With r2SCAN meta-GGA, we obtain for tetragonal Fe₃Mg₂GeSi₂N₈ (space group P-4) a K_0 of 184 GPa.